First-principles data

La2GeSe (P4/mmm)
functional: r²SCAN+rVV10
mean Bader basin volume (La): 23.8 Å³
mean Bader basin volume (Ge): 36.4 Å³
mean Bader basin volume (Se): 33.2 Å³

tetragonal TaNb2 (I4/mmm)
functional: DFT-r2SCAN
mean Bader basin volume (Ta): 19.0 Å³
mean Bader basin volume (Nb): 17.5 Å³

TiMoSb4 (Cm)
functional: DFT-r2SCAN
mean Bader basin volume (Ti): 11.3 Å³
mean Bader basin volume (Mo): 17.1 Å³
mean Bader basin volume (Sb): 25.9 Å³

Na4Sn2Si3O12 (R-3c)
functional: DFT-r2SCAN
mean Bader basin volume (Na): 8.8 Å³
mean Bader basin volume (Sn): 9.6 Å³
mean Bader basin volume (Si): 2.8 Å³
mean Bader basin volume (O): 16.4 Å³